First-principles data

r2SCAN meta-GGA gives Al2GeO4(OH)2 in C2/c an O 2p electron count per atom (filled states) of 5.1, an O 2p-band center vs. VBM (occupied states) of -2.46 eV, a H 1s electron count per atom (filled states) of 0.3 and a H 1s-band center vs. VBM (occupied states) of -5.88 eV.
r2SCAN meta-GGA gives C<sub>2</sub>CoY in Cmcm, #63 an Y 4d electron count per atom (filled states) of 2.0, a mean energy of the filled yttrium 4d states measured from the Fermi level of -3.60 eV, a Co 3d electron count per atom (filled states) of 7.7, a mean energy of the filled cobalt 3d states measured from the Fermi level of -2.29 eV, a C 2p electron count per atom (filled states) of 3.3 and a mean energy of the filled carbon 2p states measured from the Fermi level of -5.10 eV.
r2SCAN meta-GGA gives GeSn<sub>3</sub>Sr<sub>2</sub> in Pmm2, #25 a Ge 4p electron count per atom (filled states) of 3.2 and a mean energy of the filled germanium 4p states measured from the Fermi level of -2.63 eV.
r2SCAN meta-GGA predicts that LaZrGa in P4/nmm has a Ga 4s electron count per atom (filled states) of 1.2, a mean energy of the filled gallium 4s states measured from the Fermi level of -6.10 eV, a Ga 4p electron count per atom (filled states) of 2.4 and a mean energy of the filled gallium 4p states measured from the Fermi level of -1.48 eV.
r2SCAN+rVV10 predicts that C<sub>12</sub>H<sub>10</sub>Br<sub>2</sub>N<sub>2</sub> in P2<sub>1</sub>/c, #14 has a C 2p electron count per atom (filled states) of 2.8, a C 2p-band center vs. VBM (occupied states) of -4.67 eV, a H 1s electron count per atom (filled states) of 0.7, a H 1s-band center vs. VBM (occupied states) of -5.52 eV, a N 2p electron count per atom (filled states) of 3.6 and a N 2p-band center vs. VBM (occupied states) of -3.11 eV.
r2SCAN+rVV10 gives K3BiPu2S6 in C2/m a K 3p electron count per atom (filled states) of 6.0, a K 3p-band center vs. VBM (occupied states) of -14.10 eV, a Bi 6s electron count per atom (filled states) of 1.9, a Bi 6s-band center vs. VBM (occupied states) of -10.44 eV, a Bi 6p electron count per atom (filled states) of 2.1 and a Pu 6d electron count per atom (filled states) of 2.0.
r2SCAN meta-GGA predicts that Cr<sub>3</sub>Mg<sub>2</sub>MnS<sub>8</sub> in R-3m, #166 has a Mn 3d electron count per atom (filled states) of 5.2, a mean energy of the filled manganese 3d states measured from the Fermi level of -3.71 eV, a Cr 3d electron count per atom (filled states) of 4.6, a mean energy of the filled chromium 3d states measured from the Fermi level of -2.85 eV, a S 3p electron count per atom (filled states) of 4.9 and a mean energy of the filled sulfur 3p states measured from the Fermi level of -3.57 eV.
r2SCAN meta-GGA predicts that ZrCoGe in P-62m has a Ge 4p electron count per atom (filled states) of 3.2 and a mean energy of the filled germanium 4p states measured from the Fermi level of -3.48 eV.
r2SCAN meta-GGA gives MgRh<sub>5</sub>V<sub>4</sub> in P4/mmm, #123 a V 3d electron count per atom (filled states) of 3.8, a mean energy of the filled vanadium 3d states measured from the Fermi level of -2.25 eV, a Rh 4d electron count per atom (filled states) of 8.3 and a mean energy of the filled rhodium 4d states measured from the Fermi level of -3.15 eV.
r2SCAN+rVV10 gives Ta<sub>3</sub>Te<sub>2</sub> in I4/mmm, #139 a Ta 5d electron count per atom (filled states) of 4.1, a mean energy of the filled tantalum 5d states measured from the Fermi level of -2.71 eV, a Te 5s electron count per atom (filled states) of 1.8, a mean energy of the filled tellurium 5s states measured from the Fermi level of -12.34 eV, a Te 5p electron count per atom (filled states) of 4.2 and a mean energy of the filled tellurium 5p states measured from the Fermi level of -4.27 eV.
r2SCAN+rVV10 predicts that C20H20Cl4CuN14 in P-1 has a H 1s electron count per atom (filled states) of 0.6, a H 1s-band center vs. VBM (occupied states) of -6.14 eV, a Cl 3p electron count per atom (filled states) of 5.3 and a Cl 3p-band center vs. VBM (occupied states) of -2.51 eV.
r2SCAN meta-GGA predicts that InPd<sub>8</sub>Sn<sub>2</sub> in C2/m, #12 has a Pd 4d electron count per atom (filled states) of 9.4, a mean energy of the filled palladium 4d states measured from the Fermi level of -2.82 eV, an In 5s electron count per atom (filled states) of 1.1, a mean energy of the filled indium 5s states measured from the Fermi level of -6.28 eV, an In 5p electron count per atom (filled states) of 2.0 and a mean energy of the filled indium 5p states measured from the Fermi level of -3.47 eV.
r2SCAN meta-GGA gives MgNb2O6 in C2/m a Nb 4d electron count per atom (filled states) of 2.5, a Nb 4d-band center vs. VBM (occupied states) of -3.16 eV, an O 2p electron count per atom (filled states) of 4.9 and an O 2p-band center vs. VBM (occupied states) of -1.85 eV.
r2SCAN meta-GGA gives As<sub>3</sub>BiPd<sub>4</sub>Sr<sub>2</sub> in P-4m2, #115 a Pd 4d electron count per atom (filled states) of 9.4, a mean energy of the filled palladium 4d states measured from the Fermi level of -3.20 eV, a Bi 6s electron count per atom (filled states) of 1.8, a mean energy of the filled bismuth 6s states measured from the Fermi level of -11.17 eV, a Bi 6p electron count per atom (filled states) of 3.3 and a mean energy of the filled bismuth 6p states measured from the Fermi level of -3.47 eV.
r2SCAN meta-GGA predicts that GaNb<sub>2</sub>Ni<sub>3</sub> in Fmmm, #69 has a Nb 4d electron count per atom (filled states) of 4.4, a mean energy of the filled niobium 4d states measured from the Fermi level of -2.60 eV, a Ni 3d electron count per atom (filled states) of 8.8, a mean energy of the filled nickel 3d states measured from the Fermi level of -2.00 eV, a Ga 4s electron count per atom (filled states) of 1.1 and a mean energy of the filled gallium 4s states measured from the Fermi level of -7.65 eV.
r2SCAN+rVV10 predicts that C<sub>14</sub>H<sub>10</sub>N<sub>2</sub>O<sub>4</sub>W in C2/c, #15 has a C 2p electron count per atom (filled states) of 2.5, a C 2p-band center vs. VBM (occupied states) of -5.72 eV, an O 2p electron count per atom (filled states) of 4.5 and an O 2p-band center vs. VBM (occupied states) of -6.47 eV.